First-principles data

formula, space group, case, method, remark, volume [A^3/atom]
W2S3Se, Pm, -, r2SCAN+D3(BJ), -, 19
V3Pd2, I4/mmm, -, PBEsol, doubtful: it relaxed to a cell whose proportions differ from the given one's by over 8%, 14
monoclinic Cd2HgSe3, No. 9, (001)-plane biaxial strain: +0.75%, HSE06, -, 29
BiSbSeTe2, P2/m, -0.75% uniaxial strain along [010], PET-OMAD-S+D3(BJ) (machine-learned potential), -, 29
cubic V4SnTe8, No. 216, -, SevenNet-l3i5 (machine-learned potential), -, 28
B4AsN3, P-43m, -, r2SCAN, -, 8
monoclinic Sc4GaPS2, No. 10, -, HSE06, -, 19
IrAl4, R-3m, -, r2SCAN+rVV10, -, 15
rhombohedral Pb3CdS2Se2, No. 160, -4.5% [11-20] uniaxial strain, HSE06, -, 26
MgLuScIn, F-43m, -, AM05, -, 23
rhombohedral Be3CdZn3Te7, No. 160, -, r2SCAN, -, 27
tetragonal TiTaRuAl5, No. 123, -, PBEsol, -, 15
tetragonal W3TaGeSi7, No. 99, -, vdW-DF3-opt2, -, 14
Ag2GeSSe2, Cmc21, -, HSE06, -, 25
triclinic Be2Zn3CdTe6, No. 1, -, r2SCAN, -, 27
BaCa3Ag2, P4mm, -, PBEsol, -, 32